{"compound": "orthorhombic Pb3HfTi2O9 (lead hafnium titanium oxide)", "space_group": "Cmmm", "method": "DFT-PBE", "remark": "doubtful", "CBM effective mass [m_e]": 0.71}
{"compound": "trigonal ordered In0.5Al0.5P", "space_group": "P3m1", "system": "+2% uniaxial strain along [1-100]", "method": "DFT (LDA)", "CBM effective mass [m_e]": 0.38}
{"compound": "rhombohedral Cd4MgS4Se", "space_group": "R3m", "method": "DFT-PBEsol", "CBM effective mass [m_e]": 0.13}
{"compound": "GeSi5N8", "space_group": "Pm", "system": "-1.5% biaxial strain in the (100) plane", "method": "DFT (LDA)", "CBM effective mass [m_e]": 0.83}
{"compound": "rhombohedral ZnZrI6 (zinc zirconium iodide)", "space_group": "R3", "method": "DFT (LDA)", "CBM effective mass [m_e]": 0.54}
{"compound": "CsMgF3", "space_group": "Pm-3m", "system": "-1.5% uniaxial strain along [111]", "method": "DFT-PBEsol", "CBM effective mass [m_e]": 0.43}
{"compound": "trigonal Pb2SnTi3O9 (lead tin titanium oxide)", "space_group": "P-3m1", "method": "PBE+U", "remark": "doubtful", "CBM effective mass [m_e]": 0.74}
{"compound": "monoclinic HfO8Si3", "space_group": "P2/m", "method": "DFT-PBEsol", "CBM effective mass [m_e]": 0.75}